According to the study of adsorption in BEEF-vdW (on RPBE's structures), the (110) surface of Co2FeGa (space group Fm-3m) (slab: large) has a standard deviation of the nitrogen adsorption energy over the BEEF-vdW ensemble of 0.29 eV, a standard deviation of the oxygen adsorption energy over the BEEF-vdW ensemble of 0.20 eV and a BEEF-vdW ensemble standard deviation of E_ads(N) − E_ads(O) of 0.24 eV.

According to the study of adsorption in BEEF-vdW (on RPBE's structures), the (130) surface of Zr3InN (space group Cmcm) has a standard deviation of the nitrogen adsorption energy over the BEEF-vdW ensemble of 0.32 eV.